DFT results

Hg6ZnCd5Se4Te8 in Fmm2 was studied in HSE06, where its calculated smallest valence-to-conduction band gap at the same k-point equals 0.503 eV.

ramsdellite TiO₂ (ε_biax = -1% in the (100) plane) was studied in HSE06, where its calculated smallest valence-to-conduction band gap at the same k-point equals 4.307 eV, its E_strain equals 1.800 meV/atom and its average in-plane stress (σ_xx + σ_yy)/2 (tensile > 0) equals -2.559 GPa. In the lab, unstrained TiO2 (anatase, I41/amd) shows a smallest direct gap of 3.5 eV.

B4P3As in P3m1 (+3.6% shear strain between [11-20] and [1-100]) was studied in r2SCANh, where its calculated smallest valence-to-conduction band gap at the same k-point equals 2.737 eV.

Pb₄GeS₂Se₃ in R3̄m, no. 166 (ε_biax = -1.5% in the (112̄0) plane) was studied in MVS, where its calculated smallest valence-to-conduction band gap at the same k-point equals 0.373 eV.

Within HSE06, double perovskite Ba₂YSbO₆ in Fm3̄m, no. 225 (under +4.5% shear between [110] and [001]) is found to have a calculated smallest valence-to-conduction band gap at the same k-point of 5.711 eV, a harmonic mean of the directional hole effective masses of 1.413 m₀, an E_strain of 7.110 meV/atom and a shear component of the stress tensor of 3.394 GPa.

Ga8Se5S3 in P3m1 was studied in DD-r2SCANH, where its calculated smallest valence-to-conduction band gap at the same k-point equals 2.362 eV.

Within B3LYP, ScSiGeTaO₈ in I4̄m2, no. 119 (ε_biax = +1.6% in the (001) plane) is found to have a calculated smallest valence-to-conduction band gap at the same k-point of 5.927 eV.

WMo3S6Se2 in Imm2 (at 2 GPa) was studied in HSE06, where its calculated smallest valence-to-conduction band gap at the same k-point equals 1.550 eV.

CdAsP in C2, no. 5 was studied in HSE06, where its calculated smallest valence-to-conduction band gap at the same k-point equals 1.777 eV.

Mg₂ZrPbO₆ in R3, no. 146 (ε_biax = +2% in the (0001) plane) was studied in RS-DDH, where its calculated smallest valence-to-conduction band gap at the same k-point equals 4.279 eV.

Within LDA, Rb₃PoF in Pm3̄m, no. 221 is found to have a calculated smallest valence-to-conduction band gap at the same k-point of 1.394 eV.

C26H12F2N2O4 in P21/c (at 1 GPa) was studied in r2SCAN+D3(BJ), where its calculated smallest valence-to-conduction band gap at the same k-point equals 1.660 eV.